Calculated properties

## B$_3$P$_2$Sb [P3m1], under biaxial strain of +1% in the (0001) plane, other dimensions fixed
r2SCAN results
energy relative to the unstrained cell: 2.996 meV/atom
mean in-plane stress, positive in tension: 3.549 GPa

## Cd$_2$SSe [P6$_3$mc]
r2SCAN results
lowest optical phonon at the zone centre (negative if imaginary): 28.28 cm⁻¹
mean lattice thermal conductivity at 300 K: 7.530 W/(m K)
lattice thermal conductivity across the c axis at 300 K: 7.718 W/(m K)
lattice thermal conductivity along the c axis at 300 K: 7.153 W/(m K)
mean lattice thermal conductivity at 300 K with a single isotope of each element: 7.745 W/(m K)

## ZrS$_2$ [P6$_3$mc]
rev-vdW-DF2 results
highest zone-centre vibration of the computed cell: 341.4 cm⁻¹

## WIr$_5$Al$_4$ [P4/mmm]
HSE12+SOC results
volume: 13.5 Å³/atom